DFT results

Calculations on Ta-site La in amorphous Ru37Ta37N26 (mean over sites) with PBEsol on r2SCAN geometries (remark: not checked against measurements; a learned potential made the glass; some hops don't start from their lowest state; only 1 site gave a value; sites were chosen for an easy hop of the host's atom) yield a binding energy of the solute–V_Ta pair at neighbouring sites (positive = bound) of 0.33 eV, a hopping barrier to a neighbouring vacant Ta site of 0.38 eV and a ΔEa vs Ta self-diffusion, vacancy hop (barrier difference − binding) of -1.38 eV.
Calculations on Ta-site Hf in amorphous Ta50C25N25 (mean over sites) with r2SCAN meta-GGA (remark: not checked against measurements; a learned potential made the glass; sites were chosen for an easy hop of the host's atom) yield a binding energy of the solute–V_Ta pair at neighbouring sites (positive = bound) of 0.22 eV, a hopping barrier to a neighbouring vacant Ta site of 0.73 eV and a ΔEa vs Ta self-diffusion, vacancy hop (barrier difference − binding) of -0.83 eV.
Calculations on Ag on Ta's site in amorphous Ta4N (mean over sites) with PBEsol on r2SCAN geometries (remark: not checked against measurements; a learned potential made the glass; only 2 sites gave a value; sites were chosen for an easy hop of the host's atom) yield a binding energy of the solute–V_Ta pair at neighbouring sites (positive = bound) of 0.05 eV.
Calculations on Ta-site Ti in amorphous Ir45Ta55 (mean over sites) with RPBE on r2SCAN geometries (remark: not checked against measurements; a learned potential made the glass; only 2 sites gave a value; sites were chosen for an easy hop of the host's atom) yield a binding energy of the solute–V_Ta pair at neighbouring sites (positive = bound) of -0.03 eV and a hopping barrier to a neighbouring vacant Ta site of 0.28 eV.
With r2SCAN meta-GGA, we obtain for Ta-site Hf in amorphous Ir45Ta55 (mean over sites) (remark: not checked against measurements; a learned potential made the glass; only 1 site gave a value; sites were chosen for an easy hop of the host's atom) a binding energy of the solute–V_Ta pair at neighbouring sites (positive = bound) of 0.69 eV and a hopping barrier to a neighbouring vacant Ta site of 0.11 eV.
With PBEsol on r2SCAN geometries, we obtain for Si on Ta's site in amorphous TaN (mean over sites) (remark: not checked against measurements; a learned potential made the glass; only 2 sites gave a value; sites were chosen for an easy hop of the host's atom) a binding energy of the solute–V_Ta pair at neighbouring sites (positive = bound) of 0.32 eV and a ΔEa vs Ta self-diffusion, vacancy hop (barrier difference − binding) of -1.44 eV.
Calculations on Ta-site Ir in amorphous TaC (mean over sites) with RPBE on r2SCAN geometries (remark: not checked against measurements; a learned potential made the glass; some hops don't start from their lowest state; some hops differ from the host atom's; only 2 sites gave a value; sites were chosen for an easy hop of the host's atom) yield a binding energy of the solute–V_Ta pair at neighbouring sites (positive = bound) of -0.24 eV and a ΔEa vs Ta self-diffusion, vacancy hop (barrier difference − binding) of -0.66 eV.
Calculations on Ta-site Zr in amorphous Ta4N (mean over sites) with PBEsol on r2SCAN geometries (remark: not checked against measurements; a learned potential made the glass; only 2 sites gave a value; sites were chosen for an easy hop of the host's atom) yield a binding energy of the solute–V_Ta pair at neighbouring sites (positive = bound) of 0.45 eV.
Calculations on Ta-site Ru in amorphous Ta50N32O18 (mean over sites) with r2SCAN meta-GGA (remark: not checked against measurements; a learned potential made the glass; some hops differ from the host atom's; sites were chosen for an easy hop of the host's atom) yield a binding energy of the solute–V_Ta pair at neighbouring sites (positive = bound) of -0.55 eV.
With r2SCAN meta-GGA, we obtain for Ta-site Y in amorphous Ru37Ta37N26 (mean over sites) (remark: not checked against measurements; a learned potential made the glass; some hops differ from the host atom's; only 2 sites gave a value; sites were chosen for an easy hop of the host's atom) a binding energy of the solute–V_Ta pair at neighbouring sites (positive = bound) of -0.06 eV and a ΔEa vs Ta self-diffusion, vacancy hop (barrier difference − binding) of -1.01 eV.
With RPBE on r2SCAN geometries, we obtain for Ta-site La in amorphous Ta39Al14N47 (mean over sites) (remark: not checked against measurements; a learned potential made the glass; only 2 sites gave a value; sites were chosen for an easy hop of the host's atom) a binding energy of the solute–V_Ta pair at neighbouring sites (positive = bound) of 0.48 eV and a ΔEa vs Ta self-diffusion, vacancy hop (barrier difference − binding) of -0.78 eV.